* YAgIn5 (P4/mmm): optB88-vdW formation energy per atom -0.21 eV atom⁻¹
* Sc3As2S (P-3m1): r²SCAN formation energy per atom -1.82 eV atom⁻¹
* TaWIr10 (No. 12): DFT-LDA (remark: doubtful: it includes the strain energy of another functional's geometry) formation energy per atom -0.32 eV atom⁻¹
* NbZrCGe (No. 187): MACE-MPA-0 (machine-learned potential) formation energy per atom -0.70 eV atom⁻¹
* ZrTi2Nb6 (No. 69): HSE formation energy per atom 0.09 eV atom⁻¹
* WMo2Pt (Ama2): optB88-vdW (remark: doubtful: it includes the strain energy of another functional's geometry) formation energy per atom -0.07 eV atom⁻¹
* Ba2Al3InSe4Te4 (No. 6): GGA-PBEsol formation energy per atom -1.01 eV atom⁻¹
* In5GaAs6 (P3m1): GGA-PBEsol formation energy per atom -0.19 eV atom⁻¹
* A15 V3Ge (No. 223): r²SCAN formation energy per atom -0.38 eV atom⁻¹ [lab value: formation enthalpy = -141.2 kJ/mol (cubic, 298 K)]
* Mn6InGaC2 (Fm-3m): GGA-PBEsol formation energy per atom -0.10 eV atom⁻¹
* AgZr6Al (No. 123): GGA-PBEsol formation energy per atom -0.18 eV atom⁻¹
* Ti4ZnInN2 (No. 187): r²SCAN formation energy per atom -1.18 eV atom⁻¹
* Au2SnSb (No. 166): optB88-vdW formation energy per atom -0.01 eV atom⁻¹
* RaZrO3 (No. 221): DFT-LDA formation energy per atom -3.65 eV atom⁻¹
* Cd3HgS2Te2 (No. 156): N12 formation energy per atom -0.34 eV atom⁻¹
* BaCu2SiS3Se (No. 1): r²SCAN formation energy per atom -1.04 eV atom⁻¹
* MgZnSSe (No. 186): DFT-LDA formation energy per atom -1.09 eV atom⁻¹
* Zr2VSi2 (No. 127): vdW-DF-cx (remark: doubtful: it includes the strain energy of another functional's geometry) formation energy per atom -0.81 eV atom⁻¹
* Sc2HfInC (No. 123): r²SCAN formation energy per atom -0.77 eV atom⁻¹
* In5N2As2Sb (R3m): PET-OMAD-S (machine-learned potential) formation energy per atom 0.15 eV atom⁻¹
* KRhTe2 (No. 164): r²SCAN formation energy per atom -0.75 eV atom⁻¹
* K2HgTe2 (No. 139): r²SCAN+D3(BJ) formation energy per atom -0.84 eV atom⁻¹
* ScHfN2 (No. 194): PET-OMat-S (machine-learned potential) formation energy per atom -1.91 eV atom⁻¹
* Ca2SnGeSe4 (No. 10): HSE formation energy per atom -1.18 eV atom⁻¹
* HfTaAu (P4/nmm): LAK formation energy per atom -0.31 eV atom⁻¹
* InGa3Al4As8 (No. 160): HSE formation energy per atom -0.53 eV atom⁻¹
* HfZr3C4 (No. 65): DFT-LDA formation energy per atom -0.97 eV atom⁻¹
* Ta3Nb5Pt2 (No. 38): HSE formation energy per atom -0.28 eV atom⁻¹
* Ti2Ni5Pd (No. 139): PET-OMat-S (machine-learned potential) formation energy per atom -0.47 eV atom⁻¹
* InAlTe2 (No. 140): PET-OMAD-S (machine-learned potential) formation energy per atom -0.35 eV atom⁻¹
* MoSi3C4 (Cm): r²SCAN formation energy per atom 0.07 eV atom⁻¹
* InAlSe3 (No. 161): DFT-LDA formation energy per atom -0.63 eV atom⁻¹